{"formula": "the reaction HF* → F* + H* on Mo(321) precovered with 10.8 F per nm²", "case": "1.11 nm² cell", "xc": "rev-vdW-DF2", "remark": "this method missed its lab check on clean surfaces' barriers; the barrier may be too high, as the path starts above the reactants' lowest state; it binds differently on the clean surface", "energy of the transition state less that on the clean surface, both relative to the gas [eV]": 0.86}
{"formula": "reaction Ru(tmm)(CO)3* + O* → Ru(CH2C(CH)CH2)(CO)3* + OH* on Ru(0001) precovered with 10.1 O per nm²", "case": "1.59 nm² cell, tmm: trimethylenemethane", "xc": "r²SCAN+rVV10//rev-vdW-DF2", "remark": "the same calculation in rev-vdW-DF2 missed its lab check on clean surfaces' barriers; the clean surface's cell may differ in width", "energy of the transition state less that on the clean surface, both relative to the gas [eV]": 2.81}
{"formula": "the reaction SiH2Cl2* → SiHCl2* + H* on Ni/Si-terminated NiSi(111) precovered with 2.6 Si per nm²", "case": "1.16 nm² cell", "xc": "r²SCAN+rVV10//rev-vdW-DF2", "remark": "the same calculation in rev-vdW-DF2 missed its lab check on clean surfaces' barriers; it binds differently on the clean surface", "energy of the transition state less that on the clean surface, both relative to the gas [eV]": 0.16}
{"formula": "reaction Cu(hfac)(vtms)* → Cu(hfac)* + vtms* on Al-terminated θ-CuAl2(001) precovered with 5.5 CH3 per nm²", "case": "1.83 nm² cell, hfac: hexafluoroacetylacetonate, vtms: vinyltrimethylsilane, SiC5H12", "xc": "optB88-vdW//rev-vdW-DF2", "remark": "the same calculation in rev-vdW-DF2 missed its lab check on clean surfaces' barriers; the saddle has no imaginary mode on a rigid slab; the surface itself rearranges; the layer rearranges into a higher form than its reference, and a lower one may exist; the clean surface's value is doubtful; further bonds break past the saddle", "energy of the transition state less that on the clean surface, both relative to the gas [eV]": 1.26}
{"formula": "the reaction ScBr* → Sc* + Br* on Al/Sc-terminated Al3Sc(111) precovered with 12.1 N per nm²", "case": "1.16 nm² cell", "xc": "RPBE//rev-vdW-DF2", "remark": "the layer has a lower arrangement that the search missed; the barrier may be too high, as the path starts above the reactants' lowest state; the saddle has no imaginary mode on a rigid slab; the surface itself rearranges; the layer rearranges into a higher form than its reference, and a lower one may exist; may include a further rebuilding of the surface", "energy of the transition state less that on the clean surface, both relative to the gas [eV]": -2.43}
{"formula": "reaction Rh(cod)(Cp)* → Rh(cyclo[CCHCHCHCH])(cod)* + H* on Rh(111) precovered with 1.3 (Cp) per nm²", "case": "1.57 nm² cell, cod: 1,5-cyclooctadiene", "xc": "RPBE//rev-vdW-DF2", "energy of the transition state less that on the clean surface, both relative to the gas [eV]": 0.23}
{"formula": "H loss from SiH₄* to give SiH₃* and H* on the Si-terminated (111) facet of C54-type TiSi₂ already carrying 8.8 Si adatoms per nm²", "case": "lateral cell area: 1.36 nm²", "xc": "rev-vdW-DF2", "remark": "this method missed its lab check on clean surfaces' barriers; the clean surface's value is doubtful; it binds differently on the clean surface", "energy of the transition state less that on the clean surface, both relative to the gas [eV]": 1.04}
{"formula": "reaction Ir(MeCp)(cod)* → Ir(cyclo[CCH2CH2CHCHCH2CH2CH])(MeCp)* + H* on Ir(111) precovered with 0.6 (MeCp) per nm²", "case": "1.61 nm² cell, cod: 1,5-cyclooctadiene", "xc": "rev-vdW-DF2", "remark": "this method missed its lab check on clean surfaces' barriers; it binds differently on the clean surface; the clean surface's value is doubtful", "energy of the transition state less that on the clean surface, both relative to the gas [eV]": 0.37}
{"formula": "reaction SiCH3* + H* → CH4* + Si* on Si-terminated tetragonal MoSi2(112) precovered with 14.5 O per nm²", "case": "lateral cell area: 1.24 nm²", "xc": "r²SCAN+rVV10//rev-vdW-DF2", "remark": "the same calculation in rev-vdW-DF2 missed its lab check on clean surfaces' barriers; the layer has a lower arrangement that the search missed; the surface itself rearranges; the layer rearranges into a higher form than its reference, and a lower one may exist; may include a further rebuilding of the surface", "energy of the transition state less that on the clean surface, both relative to the gas [eV]": 0.59}
{"formula": "reaction Ru(cyclo[C(CHCH3)CHCHCHCH])* → Ru* + cyclo[C(CHCH3)CHCHCHCH]* on Al-terminated RuAl(100) precovered with 7.4 Al per nm²", "case": "lateral cell area: 1.07 nm²", "xc": "r²SCAN+rVV10//rev-vdW-DF2", "remark": "the same calculation in rev-vdW-DF2 missed its lab check on clean surfaces' barriers; a lower path, on which other bonds change too, may exist; only an estimate, as no saddle converged; the clean surface's value is doubtful", "energy of the transition state less that on the clean surface, both relative to the gas [eV]": -0.75}
{"formula": "reaction Ni(PF3)4* → Ni(PF3)3* + PF3* on Al/Ni-terminated NiAl(110) precovered with 4.9 Al(CH3) per nm²", "case": "lateral cell area: 1.64 nm²", "xc": "r²SCAN+rVV10//rev-vdW-DF2", "remark": "the same calculation in rev-vdW-DF2 missed its lab check on clean surfaces' barriers; only an estimate, as no saddle converged; the clean surface's cell may differ in width", "energy of the transition state less that on the clean surface, both relative to the gas [eV]": -1.08}
{"formula": "surface reaction Co(CH₂CHCH₂)(ads) → Co(CH₂CHCH)(ads) + H(ads) on Co/Si-terminated CoSi(100) with 15.4 Si adatoms per nm²", "case": "lateral cell area: 1.17 nm²", "xc": "rev-vdW-DF2", "remark": "this method missed its lab check on clean surfaces' barriers; the surface itself rearranges; the barrier may be too low, as DFT didn't follow the whole path", "energy of the transition state less that on the clean surface, both relative to the gas [eV]": -0.36}